Compound; Symmetry; System; Theory; Electron work function [eV]
Ge2 Ta1 Ti1 (010); Amm2, No. 38; 9.0-Å-thick slab; DFT-r2SCAN; 3.74
ordered W₀.₅Mo₀.₅Si₂ (010); Cmmm, No. 65; 15.6-Å-thick slab; RPBE; 4.38